{"compound": "Bi2ZrHf3As2", "space_group": "P3m1, no. 156", "system": "(11-20)-oriented surface, 7.8-Å-thick slab", "method": "r2SCAN meta-GGA", "work function Φ [eV]": 4.13}
{"compound": "SnCuPt4", "space_group": "C2/m, no. 12", "system": "(1 0 0)-oriented surface, 8.8-Å-thick slab", "method": "DFT (PBEsol)", "work function Φ [eV]": 5.17}